formula & space group & method & result \\
\hline
Pt$_{12}$ScY$_{3}$ & P4/mmm & r²SCAN & resistivity times mean free path along worst axis 16.1 ×10⁻¹⁶ Ω m² \\
In$_{2}$Pd$_{3}$Ca & P6$_{3}$/mmc & r²SCAN & resistivity times mean free path along worst axis 21.6 ×10⁻¹⁶ Ω m² \\
Zn$_{6}$Sc$_{5}$Ca & Immm & r²SCAN & resistivity times mean free path along worst axis 24.0 ×10⁻¹⁶ Ω m² \\
Ga$_{2}$Co$_{4}$Ca$_{3}$ & C2/m & r²SCAN & resistivity times mean free path along worst axis 79.2 ×10⁻¹⁶ Ω m²; spin polarisation of current 84 % \\